Cd3HgS3Te (P3m1) by DFT-PBEsol -> theoretical band gap 0.00 eV
BiAlF6 (R-3), at 4 GPa by DFT-HSE06 -> theoretical band gap 7.06 eV
B2PAs (I-42d), -4.5% [110] uniaxial strain by PBEsol+D3 -> theoretical band gap 0.56 eV
CaRhSn (P4/nmm) by DFT-HSE06 -> theoretical band gap 0.00 eV
WSe3 (Pm-3m), +0.8% equibiaxial strain in (001) by SOGGA11 -> theoretical band gap 0.00 eV
Al5P4As (I-4), at 1 gigapascals by DFT-HSE06 -> theoretical band gap 2.22 eV
IrB2 (Pmmn) by rMS-RPBEl -> theoretical band gap 0.00 eV
NaH2N (C2) by rev-vdW-DF2 -> theoretical band gap 1.96 eV
WMoRh2 (Pmmm) by DFT-PBEsol -> theoretical band gap 0.00 eV
Y2GaAlC (P4/mmm) by WC -> theoretical band gap 0.00 eV
In3GaP3As (Amm2), +2% equibiaxial strain in (001) by GLLB-SC -> theoretical band gap 0.82 eV
ThCr2Si2-type LaNi2As2 by HSEsol -> theoretical band gap 0.00 eV